* PbSbSe2I (space group C2/m): HSE computed smallest direct gap 1.552 eV